Q: What does DFT (r2SCAN) give for RuCaO3 (#167)?
A: The imaginary part of the interband dielectric function at 3 eV is 6.4 and the imaginary part of the interband dielectric function at 5 eV is 3.5.